First-principles data

| compound | case | functional | remark | result |
|---|---|---|---|---|
| loss of one H atom from adsorbed CH₃NH₂ to the Pt(111) surface, leaving CH₂NH₂* and H* | - | optB88-vdW//rev-vdW-DF2 | the same calculation in rev-vdW-DF2 missed its lab check | activation barrier from the adsorbed reactant 1.19 eV; energy of the transition state relative to the gas-phase reactant -0.25 eV |
| reaction Al(dmap)* → Al* + dmap* on Al/Cu-terminated θ-CuAl2(101) | dmap: 1-dimethylamino-2-propoxide | RPBE//rev-vdW-DF2 | the saddle has no imaginary mode on a rigid slab | activation barrier from the adsorbed reactant 0.95 eV |
| dissociation of Si₂Cl₆* into SiCl₂SiCl₃* and Cl* on the Si-terminated (112) surface of tetragonal MoSi₂ precovered with 16.9 Si/nm² | 1.24 nm² cell | RPBE//rev-vdW-DF2 | the surface itself rearranges; the layer rearranges into a lower form than its reference; the layer has a lower arrangement that the search missed; counts from the reactant's rearranged layer; DFT didn't follow the whole path; the reactant is unbound in this method, so this means little | activation barrier from the adsorbed reactant 0.68 eV |
| the reaction RhCl(PF3)2* → RhCl(PF3)* + PF3* on Rh(211) precovered with 7.3 CO per nm² | 1.78 nm² cell | RPBE//rev-vdW-DF2 | it may split as it lands | activation barrier from the adsorbed reactant 0.23 eV |
| the reaction CH3CH2OH* → CH3CH2O* + H* on Ir(111) precovered with 1.9 (EtCp) per nm² | 1.61 nm² cell | RPBE//rev-vdW-DF2 | - | activation barrier from the adsorbed reactant 1.14 eV; reverse activation barrier from the separately adsorbed products 0.76 eV |
| Ni(cyclo[CCHCHCHCH])(CH₂CHCH₂)* dissociation on Al-terminated Ni₂Al₃(101̄1) (forming Ni(CH₂CHCH₂)* + cyclo[CCHCHCHCH]*) | - | r²SCAN+rVV10//rev-vdW-DF2 | the same calculation in rev-vdW-DF2 missed its lab check; an adsorbate's ring lies on the surface, and has nearly left its metal | activation barrier from the adsorbed reactant 0.52 eV |
| Al(CH₃)Cl₂(ads) → AlCl₂(ads) + CH₃(ads) on mixed-terminated (Al/Ru) RuAl(110) | - | RPBE//rev-vdW-DF2 | - | activation barrier from the adsorbed reactant 0.36 eV; energy of the transition state relative to the gas-phase reactant -0.71 eV |
| SiH₃Br* → SiH₂Br* + H* on the Si/Ti-terminated C54-TiSi₂(131) surface (lattice parameters a < b < c) | - | RPBE//rev-vdW-DF2 | it probably has a faster way to split | activation barrier from the adsorbed reactant 0.02 eV; energy of the transition state relative to the gas-phase reactant -0.75 eV |
| Hf(CH₃O)(CH₃)(ads) → Hf(CH₃)(ads) + CH₃O(ads) on mixed-terminated (Hf/N) HfN(100) | - | optB88-vdW//rev-vdW-DF2 | the same calculation in rev-vdW-DF2 missed its lab check | activation barrier from the adsorbed reactant 1.64 eV |
| CH₃CH₂CH₃(ads) → CH₃CH₂CH₂(ads) + H(ads) on Al/Cu-terminated η2-CuAl(001) in the b < c < a axis setting | - | rev-vdW-DF2 | this method missed its lab check | activation barrier from the adsorbed reactant 1.38 eV; energy of the transition state relative to the gas-phase reactant 1.07 eV |
| AlH₂Cl(ads) → AlH₂(ads) + Cl(ads) on Al-terminated D023-ZrAl₃(110) | - | optB88-vdW//rev-vdW-DF2 | the same calculation in rev-vdW-DF2 missed its lab check | activation barrier from the adsorbed reactant 0.32 eV; energy of the transition state relative to the gas-phase reactant -1.77 eV |
| cyclo[C(CHCH₃)CHCHCHCH]* → cyclo[C(CHCH₂)CHCHCHCH]* + H* step on NiSi(010) (mixed Ni/Si termination, axes b < a < c) | - | RPBE//rev-vdW-DF2 | - | activation barrier from the adsorbed reactant 1.61 eV; energy of the transition state relative to the gas-phase reactant 0.12 eV |
| the reaction SiH4* → SiH3* + H* on Si-terminated MnP-type RhSi(011) (axes b < a < c) precovered with 4.4 CH2CHCH2 per nm² | 1.58 nm² cell | r²SCAN+rVV10//rev-vdW-DF2 | the same calculation in rev-vdW-DF2 missed its lab check on clean surfaces' barriers; the saddle has no imaginary mode on a rigid slab; the saddle is mainly another motion than the bond's breaking | activation barrier from the adsorbed reactant 0.72 eV; reverse activation barrier from the separately adsorbed products 1.94 eV; energy of the transition state relative to the gas-phase reactant 0.48 eV |
| reaction Co(iPr-amd)2* → Co(CH3CH(CH3)NC(CH2)NCH(CH3)CH3)(iPr-amd)* + H* on Si-terminated CoSi2(111) precovered with 2.0 N(CH3)2 per nm² | 1.49 nm² cell, iPr-amd: N,N'-diisopropylacetamidinate | optB88-vdW//rev-vdW-DF2 | the same calculation in rev-vdW-DF2 missed its lab check on clean surfaces' barriers | activation barrier from the adsorbed reactant 1.13 eV; energy of the transition state relative to the gas-phase reactant -0.65 eV |
| dissociation of adsorbed AlI₃ into adsorbed AlI₂ and I on CO-precovered Al/Ni-terminated NiAl(110) (8.5 CO/nm²) | 0.94 nm² cell | r²SCAN+rVV10//rev-vdW-DF2 | the same calculation in rev-vdW-DF2 missed its lab check on clean surfaces' barriers | activation barrier from the adsorbed reactant 0.72 eV |
| decomposition of surface-bound SiFI₃ to surface-bound SiFI₂ and I on Si-terminated ZrSi₂(021) (c < a < b) | - | optB88-vdW//rev-vdW-DF2 | the same calculation in rev-vdW-DF2 missed its lab check; the saddle is mainly another motion than the bond's breaking | activation barrier from the adsorbed reactant 0.02 eV; energy of the transition state relative to the gas-phase reactant -0.90 eV |
| the reaction Mo(N(CH3)2)4* → Mo(N(CH3)2)3* + N(CH3)2* on Mo(321) precovered with 10.8 H per nm² | 1.67 nm² cell | r²SCAN+rVV10//rev-vdW-DF2 | the same calculation in rev-vdW-DF2 missed its lab check on clean surfaces' barriers | activation barrier from the adsorbed reactant 0.27 eV; energy of the transition state relative to the gas-phase reactant -3.04 eV |
| dissociation of adsorbed HCOOH into HCOO* and H* on Ru(0001) bearing 2.9 trimethylenemethane per nm² | 1.02 nm² cell, tmm: trimethylenemethane | optB88-vdW//rev-vdW-DF2 | the same calculation in rev-vdW-DF2 missed its lab check on clean surfaces' barriers; the barrier may be too high, as the path starts above the reactants' lowest state | activation barrier from the adsorbed reactant 0.45 eV; reverse activation barrier from the separately adsorbed products 1.40 eV; energy of the transition state less that on the clean surface, both relative to the gas 0.50 eV |
| the reaction Si3H8* → SiH3SiH2* + SiH3* on Co/Si-terminated CoSi(100) precovered with 4.3 PF3 per nm² | 1.17 nm² cell | rev-vdW-DF2 | this method missed its lab check on clean surfaces' barriers; only an estimate, as no saddle converged | activation barrier from the adsorbed reactant 1.36 eV; reverse activation barrier from the separately adsorbed products 2.03 eV; energy of the transition state relative to the gas-phase reactant 0.18 eV; energy of the transition state less that on the clean surface, both relative to the gas 3.26 eV |
| the reaction SiBrN(CH3)2* → N(CH3)2* + SiBr* on Si-terminated HfSi(210) (axes b < c < a) | - | r²SCAN+rVV10//rev-vdW-DF2 | the same calculation in rev-vdW-DF2 missed its lab check | activation barrier from the adsorbed reactant 1.04 eV |
| fragmentation of surface-bound SiH₃CH₃ into CH₃ and SiH₃ adsorbates on Si-terminated TaSi₂(101̄2) after preadsorption of 15.7 × 10¹⁴ F atoms/cm² | 1.53 nm² cell | r²SCAN+rVV10//rev-vdW-DF2 | the same calculation in rev-vdW-DF2 missed its lab check on clean surfaces' barriers; the surface itself rearranges; the layer rearranges into a lower form than its reference; the layer has a lower arrangement that the search missed; the barrier may be too high, as the path starts above the reactants' lowest state; counts from the reactant's rearranged layer; the top may be too high, as its layer is in a higher form than the reactant's; the search may have missed a lower arrangement of the layer; may include a further rebuilding of the surface | activation barrier from the adsorbed reactant 1.64 eV |